PBEsol on HSE06 geometries gives Fe on Si's site in 4H-SiC (space group P63mc) (4H polytype, charge +1, spin 3/2, on the hexagonal site of Si, about C3v symmetry) (remark: the ground state is unsure; not a gapped ground state in this method) a spin population summed over all C atoms of 0.20 electrons, a spin population summed over all Fe atoms of 2.52 electrons and a spin population summed over all Si atoms of 0.28 electrons.